Relaxed structures from a DFT study of interstitial H near the interface of HfO2 on GaAs(110)

They can include metastable forms and reference structures, such as a clean host or a free molecule. Learned potentials proposed many of the starting structures, and made any amorphous part.

A periodic cell (As48Ga48H5Hf39O78, charge -1), relaxed in r2SCAN:
218
Lattice="11.3358 0 0 0 12.0234 0 -0.0142 0.5917 27.5038" pbc="T T T"
As 7.127 0.143 0.029
Ga 3.048 2.237 0.026
As 1.231 0.196 0.239
Ga 8.254 2.302 0.157
As 6.9 4.382 0.304
As 1.135 4.108 0.391
Ga 2.588 10.21 0.548
Ga 8.728 10.386 0.512
Ga 8.474 6.202 0.627
As 1.266 8.116 0.71
As 7.314 8.362 0.665
Ga 2.526 6.025 0.789
Ga 5.82 0.248 2.197
As 9.819 2.208 2.231
As 4.249 2.164 2.334
As 4.276 10.285 2.344
Ga 0.036 0.261 2.35
Ga 5.635 4.175 2.425
Ga 11.266 4.15 2.473
As 4.273 6.208 2.47
Ga 5.638 8.264 2.486
As 9.898 6.189 2.586
As 9.976 10.278 2.585
Ga 11.242 8.215 2.702
Ga 8.492 2.182 4.313
As 1.431 0.249 4.404
As 7.058 0.195 4.352
Ga 2.945 2.184 4.402
As 1.461 4.173 4.399
As 7.065 4.182 4.43
Ga 2.857 10.272 4.386
Ga 2.849 6.204 4.478
Ga 8.433 6.202 4.52
As 7.055 8.232 4.491
Ga 8.474 10.243 4.499
As 1.467 8.23 4.553
As 9.921 2.204 6.34
Ga 0.019 0.212 6.427
Ga 5.677 0.2 6.374
Ga 0.025 4.198 6.383
Ga 5.673 4.188 6.45
As 4.237 10.237 6.428
As 4.26 2.192 6.476
As 4.27 6.203 6.485
As 9.928 6.206 6.464
Ga 0.012 8.217 6.523
Ga 5.651 8.234 6.48
As 9.936 10.222 6.483
As 7.111 0.18 8.368
Ga 8.513 2.201 8.354
As 1.449 4.206 8.382
Ga 2.828 10.235 8.444
As 1.4 0.202 8.482
Ga 2.842 2.184 8.472
As 7.089 4.199 8.454
Ga 2.861 6.208 8.493
Ga 8.509 6.207 8.462
As 1.442 8.203 8.512
As 7.091 8.224 8.471
Ga 8.543 10.209 8.498
As 9.973 2.218 10.338
Ga 5.676 12.207 10.345
Ga 0.062 4.214 10.369
Ga 5.632 4.192 10.444
As 4.238 2.171 10.49
As 4.262 6.223 10.521
As 9.93 6.19 10.459
Ga 0.054 8.16 10.533
Ga 5.65 8.251 10.456
As 4.2 10.234 10.467
As 9.994 10.176 10.513
Ga 0.022 12.224 10.539
As 7.276 12.197 12.216
Ga 8.498 2.288 12.257
As 1.524 4.182 12.335
As 7.032 4.205 12.444
Ga 8.389 6.227 12.366
As 7.026 8.243 12.462
Ga 8.574 10.135 12.504
Ga 2.742 10.223 12.495
Ga 2.916 2.144 12.591
Ga 2.976 6.155 12.649
As 1.46 8.127 12.573
As 1.368 12.245 12.64
Ga 5.675 12.116 13.944
As 10.02 2.338 14.207
Ga 11.326 4.498 14.155
As 9.677 6.246 14.415
Ga 11.187 8.199 14.424
As 4.157 10.24 14.414
Ga 5.701 4.171 14.533
Ga 5.649 8.256 14.515
As 4.344 2.077 14.582
Ga 11.133 12.229 14.633
As 9.799 10.195 14.688
As 4.299 6.192 14.755
H 8.968 2.4 15.293
O 1.162 5.047 15.437
O 6.498 11.683 15.598
H 6.599 8.482 15.734
O 7.039 4.135 15.955
O 0.417 8.018 16.32
O 0.097 0.723 16.515
Hf 4.386 11.928 16.629
Hf 8.345 5.626 16.744
Hf 1.579 6.252 16.833
O 8.676 7.895 17.224
O 9.087 3.829 17.304
Hf 10.257 9.067 17.343
O 6.546 6.308 17.431
Hf 7.256 11.622 17.385
O 3.096 1.189 17.476
O 5.872 1.202 17.47
O 2.751 10.749 17.487
Hf 6.944 2.874 17.617
O 3.249 7.491 17.638
O 8.543 1.321 17.677
Hf 10.406 2.337 17.654
O 2.908 4.921 17.71
O 5.111 3.786 17.849
O 5.392 10.516 17.782
O 9.003 10.668 17.816
Hf 4.657 5.949 18.018
O 0.249 5.535 18.057
Hf 1.309 12.185 18.063
O 1.098 2.468 18.207
Hf 3.227 3.023 18.386
Hf 3.723 9.293 18.49
O 0.092 10.414 18.679
O 8.729 5.952 18.755
Hf 7.434 7.572 18.949
O 10.822 0.931 19.132
O 10.646 7.938 19.06
O 5.299 7.771 19.236
O 7.265 11.792 19.487
Hf 9.338 11.693 19.619
O 7.189 3.226 19.653
O 10.434 3.459 19.676
Hf 10.562 5.935 19.655
O 2.172 9.065 19.87
O 7.728 9.284 19.883
O 1.948 0.664 19.984
O 4.365 2.14 20.029
O 4.97 5.238 19.966
O 2.277 3.752 20.055
O 4.22 10.36 20.227
Hf 0.744 2.408 20.44
Hf 0.185 9.145 20.386
Hf 6.296 10.471 20.65
O 7.271 6.83 20.846
Hf 8.801 3.395 20.947
O 8.941 1.246 20.978
Hf 5.559 3.445 20.952
O 0.693 6.394 21.041
O 10.157 10.597 21.094
Hf 3.509 0.582 21.241
O 9.436 5.285 21.245
Hf 5.28 6.774 21.292
O 3.308 7.059 21.445
Hf 2.27 5.166 21.573
O 5.447 12.104 21.599
O 10.063 8.029 21.689
Hf 3.147 9.155 21.756
O 5.315 8.815 21.885
O 0.169 1.274 22.077
O 0.878 3.703 22.097
O 7.248 4.344 22.129
O 4.146 4.307 22.215
O 1.162 8.91 22.242
O 7.549 10.849 22.334
O 2.891 1.887 22.535
Hf 8.202 6.259 22.608
O 3.083 11.055 22.584
O 5.957 2.321 22.68
Hf 9.212 9.568 22.749
Hf 9.676 0.875 22.876
O 9.345 2.98 22.861
Hf 0.215 7.237 23.085
O 5.9 6.499 23.201
O 1.796 5.878 23.397
O 7.758 8.267 23.355
Hf 6.273 12.275 23.396
O 10.015 6.037 23.646
Hf 0.94 2.418 23.733
O 10.024 11.132 23.812
Hf 4.253 3.058 23.928
Hf 5.814 8.644 23.933
O 3.554 8.789 23.936
Hf 7.641 3.192 24.038
O 7.921 1.139 24.052
O 10.276 8.593 24.176
O 5.554 10.606 24.313
O 4.595 0.968 24.419
O 7.835 5.328 24.513
O 10.719 1.436 24.609
Hf 3.426 11.388 24.58
O 1.736 12.446 24.659
O 2.449 3.21 24.767
O 4.03 5.051 24.763
O 0.205 4.194 24.875
O 5.939 3.52 25.007
Hf 5.835 5.673 25.229
O 0.879 7.261 25.175
Hf 2.053 5.22 25.322
O 0.964 9.875 25.319
Hf 9.872 5.093 25.434
Hf -0.011 11.676 25.43
O 5.701 7.615 25.58
Hf 2.55 8.514 25.66
O 8.853 3.385 25.806
Hf 10.727 8.585 26.095
O 3.401 10.27 26.308
O 3.117 6.755 26.433
O 9.695 6.839 26.566
O 9.997 10.424 26.6
H 4.07 0.826 26.909
H 6.416 8.969 26.96
H 4.58 12.292 26.951

A periodic cell (As48Ga48H5Hf39O78, net moment 1 μB), relaxed in r2SCAN:
218
Lattice="11.3358 0 0 0 12.0234 0 -0.0142 0.5917 27.5038" pbc="T T T"
As 7.124 0.124 0.012
Ga 8.245 2.292 0.129
As 1.179 0.118 0.294
As 6.898 4.374 0.286
Ga 2.683 2.172 0.373
As 1.134 4.144 0.417
Ga 8.726 10.365 0.494
Ga 8.482 6.181 0.614
As 7.321 8.34 0.649
Ga 2.625 10.174 0.565
As 1.264 8.107 0.715
Ga 2.567 6.047 0.798
Ga 5.837 0.207 2.181
As 9.802 2.201 2.227
As 4.268 2.149 2.33
Ga 11.325 0.246 2.415
Ga 5.642 4.191 2.403
As 4.286 10.268 2.358
Ga 11.243 4.139 2.515
As 4.283 6.213 2.487
Ga 5.663 8.255 2.488
As 9.894 6.184 2.58
As 9.953 10.256 2.581
Ga 11.245 8.209 2.71
As 7.048 0.191 4.348
Ga 8.485 2.176 4.319
As 1.423 0.233 4.421
Ga 2.916 2.177 4.406
As 1.455 4.172 4.412
As 7.05 4.168 4.421
Ga 2.857 10.258 4.4
Ga 2.847 6.203 4.492
Ga 8.427 6.187 4.519
As 7.056 8.22 4.497
Ga 8.463 10.235 4.507
As 1.461 8.223 4.56
As 9.912 2.198 6.342
Ga 0.008 0.207 6.448
Ga 5.669 0.192 6.377
Ga 0.014 4.191 6.4
As 4.233 10.229 6.434
As 4.254 2.185 6.461
Ga 5.665 4.184 6.451
As 4.265 6.198 6.492
As 9.918 6.197 6.463
Ga 0 8.21 6.53
Ga 5.647 8.226 6.488
As 9.927 10.218 6.484
Ga 8.504 2.197 8.36
As 1.444 4.202 8.387
As 7.104 12.2 8.366
As 1.394 0.196 8.488
Ga 2.832 2.179 8.467
As 7.08 4.193 8.451
Ga 2.852 6.205 8.502
Ga 8.5 6.201 8.465
As 1.432 8.198 8.513
As 7.085 8.219 8.474
Ga 2.819 10.228 8.451
Ga 8.534 10.204 8.503
As 9.965 2.215 10.338
Ga 5.667 12.203 10.345
Ga 0.053 4.21 10.374
Ga 5.623 4.189 10.444
As 4.231 2.167 10.482
As 4.255 6.22 10.523
As 9.923 6.186 10.457
Ga 0.045 8.156 10.535
Ga 5.642 8.248 10.461
As 4.193 10.23 10.47
As 9.987 10.173 10.513
Ga 0.013 12.221 10.546
As 7.27 12.194 12.212
Ga 8.489 2.286 12.257
As 1.518 4.179 12.336
As 7.025 4.204 12.441
Ga 8.38 6.225 12.365
As 7.019 8.241 12.464
Ga 8.566 10.133 12.505
Ga 2.736 10.221 12.498
Ga 2.909 2.142 12.588
As 1.454 8.125 12.57
As 1.363 12.243 12.64
Ga 2.968 6.153 12.652
Ga 5.669 12.113 13.941
As 10.011 2.336 14.207
Ga 11.318 4.494 14.155
As 9.673 6.247 14.41
Ga 11.181 8.199 14.419
As 4.152 10.238 14.416
Ga 5.695 4.17 14.53
Ga 5.644 8.256 14.518
As 4.339 2.076 14.577
Ga 11.128 12.23 14.631
As 9.794 10.196 14.686
As 4.293 6.192 14.757
H 8.957 2.396 15.291
O 1.153 5.04 15.439
O 6.493 11.684 15.597
H 6.594 8.482 15.736
O 7.037 4.138 15.954
O 0.419 8.018 16.314
O 0.1 0.728 16.515
Hf 4.39 11.932 16.625
Hf 8.346 5.625 16.736
Hf 1.583 6.254 16.821
O 8.681 7.901 17.217
O 9.09 3.831 17.303
Hf 10.261 9.072 17.333
O 6.548 6.313 17.432
Hf 7.26 11.626 17.38
O 3.103 1.194 17.478
O 5.878 1.207 17.467
O 2.753 10.756 17.486
Hf 10.413 2.341 17.647
Hf 6.949 2.877 17.613
O 3.254 7.496 17.638
O 8.552 1.323 17.68
O 2.913 4.923 17.702
O 5.397 10.523 17.789
O 9.005 10.669 17.814
O 5.118 3.79 17.861
Hf 4.658 5.954 18.012
O 0.264 5.542 18.059
Hf 1.315 12.197 18.062
O 1.104 2.473 18.208
Hf 3.23 3.029 18.382
Hf 3.724 9.301 18.483
O 8.737 5.958 18.748
O 0.092 10.425 18.679
Hf 7.443 7.58 18.935
O 10.83 0.943 19.135
O 10.65 7.946 19.056
O 5.303 7.779 19.238
O 7.275 11.804 19.487
Hf 10.567 5.941 19.646
Hf 9.348 11.699 19.608
O 7.193 3.229 19.652
O 10.445 3.47 19.681
O 2.174 9.069 19.868
O 7.727 9.289 19.881
O 1.953 0.675 19.99
O 4.364 2.145 20.039
O 4.953 5.246 19.974
O 2.278 3.759 20.053
O 4.215 10.375 20.226
Hf 0.748 2.416 20.444
Hf 0.186 9.156 20.377
Hf 6.296 10.482 20.634
O 7.277 6.834 20.837
Hf 8.806 3.399 20.938
Hf 5.562 3.458 20.943
O 8.957 1.255 20.98
O 0.693 6.39 21.049
O 10.157 10.603 21.09
Hf 3.515 0.585 21.242
O 9.437 5.289 21.238
Hf 5.285 6.799 21.272
O 3.312 7.069 21.454
Hf 2.284 5.17 21.561
O 5.451 12.109 21.6
O 10.063 8.032 21.686
Hf 3.145 9.165 21.749
O 5.313 8.831 21.885
O 0.193 1.282 22.093
O 0.921 3.697 22.124
O 7.247 4.347 22.121
O 4.14 4.293 22.223
O 1.161 8.918 22.24
O 7.548 10.845 22.33
O 2.907 1.879 22.571
Hf 8.207 6.262 22.591
O 3.082 11.062 22.582
O 5.97 2.324 22.684
Hf 9.213 9.574 22.738
Hf 9.696 0.898 22.871
O 9.347 2.993 22.862
Hf 0.221 7.243 23.071
O 5.9 6.504 23.188
O 1.812 5.887 23.395
O 7.763 8.267 23.352
Hf 6.289 12.27 23.392
O 10.024 6.035 23.633
Hf 0.989 2.406 23.759
O 10.039 11.14 23.803
Hf 4.258 3.05 23.919
Hf 5.825 8.649 23.923
O 3.553 8.816 23.946
O 7.934 1.14 24.05
Hf 7.625 3.188 24.015
O 10.274 8.595 24.174
O 5.568 10.606 24.318
O 4.614 0.961 24.43
O 7.839 5.32 24.497
O 10.746 1.444 24.614
Hf 3.447 11.38 24.571
O 1.749 12.432 24.683
O 4.034 5.045 24.77
O 2.492 3.173 24.877
O 0.233 4.192 24.882
O 5.934 3.513 25.018
Hf 5.844 5.679 25.203
O 0.885 7.26 25.175
Hf 2.065 5.231 25.297
O 0.967 9.863 25.325
Hf 9.871 5.076 25.4
Hf 11.319 11.66 25.403
O 5.694 7.614 25.57
Hf 2.556 8.523 25.662
O 8.852 3.377 25.799
Hf 10.73 8.568 26.085
O 3.409 10.286 26.32
O 3.112 6.752 26.436
O 9.718 6.799 26.562
O 10.009 10.419 26.595
H 4.616 12.569 26.938
H 3.942 0.885 26.971
H 6.413 8.942 26.952

A periodic cell (As48Ga48H5Hf39O78, charge -1), relaxed in r2SCAN:
218
Lattice="11.3358 0 0 0 12.0234 0 -0.0142 0.5917 27.5038" pbc="T T T"
As 7.119 0.154 0.034
Ga 3.038 2.244 0.03
As 1.22 0.206 0.244
Ga 8.246 2.313 0.162
As 6.891 4.393 0.309
As 1.131 4.118 0.396
Ga 8.719 10.397 0.517
Ga 8.464 6.213 0.631
Ga 2.578 10.221 0.553
As 1.257 8.127 0.715
As 7.305 8.373 0.669
Ga 2.519 6.037 0.793
Ga 5.811 0.259 2.201
As 9.81 2.22 2.236
As 4.24 2.175 2.339
As 4.266 10.296 2.348
Ga 0.026 0.272 2.355
Ga 5.626 4.186 2.429
Ga 11.258 4.162 2.475
As 4.265 6.219 2.474
Ga 5.629 8.275 2.49
As 9.889 6.2 2.59
As 9.967 10.289 2.59
Ga 11.233 8.226 2.706
Ga 8.482 2.193 4.317
As 7.048 0.205 4.356
As 1.422 0.26 4.408
Ga 2.936 2.195 4.406
As 1.452 4.184 4.403
As 7.055 4.193 4.435
Ga 2.848 10.283 4.39
Ga 2.84 6.215 4.482
Ga 8.423 6.213 4.524
As 7.045 8.243 4.495
Ga 8.465 10.253 4.504
As 1.457 8.241 4.557
As 9.911 2.215 6.344
Ga 0.01 0.223 6.431
Ga 5.667 0.212 6.378
Ga 0.015 4.209 6.387
As 4.227 10.248 6.432
As 4.25 2.203 6.481
Ga 5.664 4.199 6.454
As 4.261 6.215 6.489
As 9.918 6.218 6.468
Ga 0.002 8.228 6.527
Ga 5.641 8.245 6.484
As 9.927 10.234 6.487
As 7.101 0.192 8.372
Ga 8.503 2.213 8.358
As 1.439 4.218 8.386
Ga 2.818 10.247 8.448
As 1.39 0.213 8.487
Ga 2.832 2.196 8.476
As 7.079 4.211 8.458
Ga 2.851 6.22 8.497
Ga 8.499 6.219 8.466
As 1.432 8.215 8.517
As 7.081 8.236 8.475
Ga 8.533 10.22 8.502
As 9.963 2.23 10.342
Ga 5.666 12.22 10.349
Ga 0.051 4.226 10.373
Ga 5.622 4.204 10.448
As 4.228 2.183 10.494
As 4.252 6.235 10.525
As 9.92 6.202 10.463
Ga 0.044 8.172 10.537
Ga 5.64 8.263 10.46
As 4.19 10.246 10.472
As 9.984 10.188 10.518
Ga 0.012 12.236 10.543
As 7.266 12.209 12.221
Ga 8.488 2.301 12.261
As 1.514 4.194 12.339
As 7.022 4.218 12.447
Ga 8.379 6.239 12.37
As 7.016 8.256 12.466
Ga 8.564 10.147 12.509
Ga 2.732 10.236 12.499
Ga 2.906 2.156 12.596
As 1.45 8.139 12.577
As 1.358 12.257 12.645
Ga 2.966 6.167 12.653
Ga 5.665 12.129 13.949
As 10.009 2.351 14.211
Ga 11.316 4.511 14.159
As 9.666 6.259 14.419
Ga 11.177 8.211 14.428
As 4.148 10.252 14.418
Ga 5.692 4.183 14.537
Ga 5.64 8.268 14.519
As 4.334 2.09 14.587
Ga 11.122 12.241 14.637
As 9.789 10.207 14.692
As 4.29 6.205 14.759
H 8.957 2.413 15.296
O 1.153 5.06 15.441
O 6.488 11.695 15.602
H 6.589 8.495 15.738
O 7.03 4.147 15.959
O 0.407 8.029 16.324
O 0.088 0.735 16.519
Hf 4.377 11.939 16.633
Hf 8.336 5.638 16.748
Hf 1.569 6.263 16.837
O 8.667 7.907 17.228
O 9.078 3.84 17.309
Hf 10.248 9.079 17.347
O 6.536 6.32 17.435
Hf 7.247 11.634 17.389
O 3.087 1.201 17.48
O 5.863 1.214 17.474
O 2.742 10.761 17.491
Hf 6.935 2.886 17.621
O 3.239 7.502 17.642
O 8.534 1.333 17.681
Hf 10.397 2.349 17.658
O 2.899 4.932 17.713
O 5.383 10.528 17.786
O 8.994 10.68 17.82
O 5.102 3.797 17.853
Hf 4.648 5.96 18.022
O 0.24 5.546 18.06
Hf 1.3 12.197 18.067
O 1.089 2.479 18.211
Hf 3.218 3.035 18.39
Hf 3.714 9.304 18.494
O 0.083 10.425 18.683
O 8.72 5.964 18.759
Hf 7.424 7.584 18.952
O 10.813 0.943 19.136
O 10.637 7.95 19.063
O 5.29 7.783 19.239
O 7.256 11.804 19.491
Hf 9.329 11.704 19.624
O 7.181 3.237 19.657
O 10.425 3.471 19.68
Hf 10.553 5.946 19.658
O 2.163 9.076 19.874
O 7.719 9.296 19.886
O 1.939 0.675 19.988
O 4.356 2.151 20.032
O 4.961 5.25 19.969
O 2.268 3.764 20.059
O 4.211 10.372 20.232
Hf 0.735 2.419 20.444
Hf 0.176 9.156 20.39
Hf 6.286 10.483 20.654
O 7.262 6.842 20.85
O 8.932 1.257 20.982
Hf 8.792 3.406 20.951
Hf 5.55 3.457 20.955
O 0.684 6.406 21.045
O 10.148 10.609 21.098
Hf 3.5 0.593 21.245
O 9.427 5.297 21.248
Hf 5.27 6.786 21.296
O 3.299 7.071 21.45
Hf 2.261 5.177 21.577
O 5.438 12.115 21.602
O 10.054 8.04 21.693
Hf 3.137 9.167 21.76
O 5.306 8.826 21.889
O 0.16 1.285 22.081
O 0.869 3.715 22.102
O 7.239 4.356 22.133
O 4.137 4.318 22.219
O 1.153 8.921 22.246
O 7.54 10.861 22.337
O 2.882 1.898 22.539
Hf 8.193 6.271 22.611
O 3.074 11.067 22.588
O 5.948 2.333 22.683
Hf 9.203 9.58 22.753
Hf 9.668 0.887 22.88
O 9.336 2.991 22.865
Hf 0.206 7.249 23.089
O 5.89 6.511 23.205
O 1.787 5.89 23.401
O 7.749 8.278 23.359
Hf 6.264 12.286 23.399
O 10.005 6.048 23.649
Hf 0.931 2.43 23.737
O 10.015 11.143 23.816
Hf 4.245 3.069 23.931
Hf 5.805 8.655 23.937
O 3.545 8.8 23.941
Hf 7.632 3.204 24.042
O 7.912 1.151 24.056
O 10.267 8.604 24.18
O 5.545 10.618 24.317
O 4.585 0.98 24.422
O 7.826 5.339 24.517
O 10.71 1.448 24.613
Hf 3.417 11.399 24.584
O 1.727 12.457 24.663
O 2.44 3.222 24.771
O 4.021 5.062 24.768
O 0.196 4.205 24.88
O 5.93 3.531 25.011
Hf 5.826 5.684 25.233
O 0.87 7.272 25.179
Hf 2.044 5.231 25.325
O 0.954 9.886 25.324
Hf 9.862 5.104 25.437
Hf 11.316 11.688 25.434
O 5.694 7.626 25.584
Hf 2.54 8.525 25.664
O 8.844 3.397 25.81
Hf 10.718 8.597 26.1
O 3.392 10.281 26.312
O 3.109 6.766 26.437
O 9.686 6.85 26.57
O 9.988 10.435 26.604
H 4.07 0.846 26.907
H 6.408 8.981 26.965
H 4.564 12.298 26.958

A periodic cell (As48Ga48H5Hf39O78, charge -1), relaxed in r2SCAN:
218
Lattice="11.3358 0 0 0 12.0234 0 -0.0142 0.5917 27.5038" pbc="T T T"
As 6.842 11.952 0.08
As 6.983 4.263 0.211
As 1.305 0.084 0.361
H 7.523 1.279 0.375
As 1.352 4.025 0.445
Ga 2.866 2.034 0.453
Ga 8.663 10.349 0.543
Ga 8.42 6.12 0.619
Ga 2.676 10.13 0.606
As 1.287 8.066 0.734
As 7.326 8.304 0.7
Ga 2.637 6.027 0.813
As 9.837 2.112 2.174
Ga 5.738 0.1 2.312
Ga 5.744 4.156 2.3
As 4.319 2.119 2.432
As 4.269 10.15 2.45
Ga 0.062 0.248 2.472
Ga 11.296 4.027 2.464
As 9.936 6.101 2.534
As 4.332 6.152 2.519
Ga 5.701 8.181 2.54
As 9.987 10.257 2.579
Ga 11.226 8.167 2.701
Ga 8.559 2.134 4.275
As 7.094 0.148 4.377
Ga 2.927 2.152 4.449
As 1.462 4.135 4.419
As 7.092 4.113 4.387
As 1.471 0.177 4.479
Ga 8.489 6.113 4.495
Ga 2.863 6.156 4.491
As 7.123 8.16 4.522
Ga 2.845 10.177 4.463
Ga 8.504 10.194 4.512
As 1.442 8.161 4.569
Ga 5.696 0.152 6.383
As 9.927 2.155 6.354
Ga 0.032 4.146 6.404
Ga 5.704 4.147 6.418
Ga 0.028 0.172 6.471
As 4.286 2.151 6.481
As 9.935 6.147 6.475
As 4.29 6.158 6.492
Ga 0.007 8.16 6.544
Ga 5.689 8.175 6.494
As 4.269 10.176 6.459
As 9.952 10.179 6.501
Ga 8.521 2.167 8.364
As 1.464 4.171 8.394
As 7.092 4.162 8.447
As 7.119 12.169 8.382
Ga 2.855 2.152 8.473
Ga 2.876 6.172 8.5
Ga 8.514 6.164 8.467
As 1.452 8.164 8.521
As 7.106 8.184 8.492
Ga 2.842 10.194 8.462
Ga 8.549 10.174 8.507
As 1.419 12.189 8.507
As 9.978 2.194 10.349
Ga 0.069 4.189 10.376
Ga 5.635 4.169 10.438
Ga 5.679 12.182 10.352
As 4.244 2.147 10.49
As 4.265 6.198 10.532
As 9.936 6.163 10.462
Ga 0.059 8.133 10.538
Ga 5.654 8.224 10.467
As 4.206 10.207 10.484
As 10.002 10.152 10.518
Ga 0.028 12.2 10.552
As 7.278 12.185 12.219
Ga 8.497 2.278 12.262
As 1.523 4.17 12.344
As 7.03 4.194 12.439
Ga 8.39 6.213 12.365
As 7.029 8.23 12.469
Ga 8.573 10.124 12.501
Ga 2.742 10.205 12.503
Ga 2.911 2.131 12.585
As 1.456 8.112 12.581
As 1.371 12.229 12.648
Ga 2.974 6.144 12.66
Ga 5.668 12.11 13.938
As 10.018 2.343 14.213
Ga 11.325 4.506 14.16
As 9.67 6.247 14.417
Ga 11.173 8.205 14.422
As 4.154 10.234 14.421
Ga 5.69 4.174 14.522
Ga 5.652 8.255 14.52
As 4.34 2.074 14.568
Ga 11.126 12.232 14.626
As 9.791 10.2 14.681
As 4.299 6.193 14.761
H 8.969 2.389 15.306
O 1.162 5.077 15.432
O 6.484 11.7 15.596
H 6.597 8.488 15.739
O 7.018 4.149 15.947
O 0.394 8.046 16.322
O 0.076 0.736 16.507
Hf 4.356 11.953 16.618
Hf 8.319 5.645 16.738
Hf 1.55 6.283 16.835
O 8.654 7.918 17.209
O 9.056 3.851 17.303
Hf 10.229 9.093 17.337
O 6.517 6.325 17.426
Hf 7.221 11.642 17.387
O 3.07 1.22 17.463
O 5.838 1.224 17.462
O 2.717 10.778 17.479
Hf 10.379 2.36 17.628
Hf 6.907 2.896 17.609
O 3.215 7.522 17.631
O 8.516 1.343 17.675
O 2.873 4.953 17.719
O 5.074 3.815 17.834
O 5.358 10.541 17.773
O 8.97 10.69 17.797
O 0.211 5.571 18.046
Hf 4.623 5.978 18.011
Hf 1.287 12.22 18.058
O 1.071 2.504 18.187
Hf 3.2 3.051 18.38
Hf 3.691 9.325 18.487
O 8.7 5.982 18.744
O 0.041 10.46 18.691
Hf 7.402 7.605 18.928
O 10.802 0.97 19.116
O 10.616 7.977 19.063
O 5.266 7.804 19.215
O 7.24 11.819 19.485
O 7.129 3.253 19.639
Hf 10.533 5.972 19.65
Hf 9.323 11.72 19.597
O 10.411 3.505 19.657
O 2.135 9.109 19.869
O 7.694 9.315 19.866
O 1.929 0.711 19.974
O 4.332 2.17 20.032
O 2.249 3.78 20.05
O 4.906 5.267 19.973
O 4.19 10.403 20.22
Hf 0.707 2.448 20.42
Hf 0.147 9.191 20.393
Hf 6.273 10.505 20.654
O 7.235 6.864 20.821
O 8.922 1.279 20.928
Hf 8.762 3.433 20.896
Hf 5.511 3.485 20.966
O 0.657 6.424 21.041
O 10.127 10.66 21.114
Hf 3.481 0.617 21.242
O 9.388 5.325 21.226
Hf 5.246 6.822 21.279
O 3.272 7.101 21.438
Hf 2.253 5.204 21.558
O 5.411 12.126 21.614
O 10.042 8.091 21.691
Hf 3.116 9.198 21.754
O 5.279 8.856 21.873
O 0.165 1.297 22.048
O 0.865 3.733 22.095
O 7.201 4.371 22.096
O 4.096 4.325 22.245
O 1.132 8.949 22.245
O 7.53 10.888 22.332
O 2.873 1.902 22.577
Hf 8.145 6.301 22.588
O 3.036 11.096 22.578
O 5.902 2.34 22.683
Hf 9.664 0.906 22.821
O 9.304 2.993 22.786
Hf 9.192 9.613 22.772
Hf 0.191 7.276 23.08
O 5.872 6.539 23.17
O 7.735 8.304 23.345
O 1.776 5.911 23.381
Hf 6.241 12.294 23.41
O 9.968 6.088 23.613
Hf 0.958 2.445 23.709
O 9.992 11.187 23.844
Hf 5.782 8.654 23.926
O 3.511 8.836 23.941
O 7.902 1.165 24.025
Hf 4.223 3.087 23.97
Hf 7.592 3.22 23.964
O 10.258 8.629 24.193
O 5.525 10.622 24.296
O 4.568 0.987 24.485
O 10.713 1.504 24.54
O 7.789 5.353 24.487
Hf 3.373 11.431 24.576
O 1.682 12.48 24.691
O 2.412 3.253 24.823
O 4.018 5.06 24.843
O 0.169 4.28 24.913
O 5.925 3.53 24.995
O 0.881 7.31 25.159
Hf 2.03 5.287 25.307
Hf 5.837 5.677 25.327
Hf 9.788 5.136 25.38
O 0.925 9.938 25.391
Hf 11.237 11.749 25.483
O 8.888 3.34 25.62
O 5.69 7.639 25.571
Hf 2.524 8.578 25.676
Hf 10.714 8.607 26.114
O 3.421 10.34 26.318
O 3.1 6.816 26.431
O 9.723 6.827 26.571
O 9.953 10.414 26.641
Ga 9.476 1.892 26.823
H 3.887 2.608 26.782
H 6.396 8.914 27.019
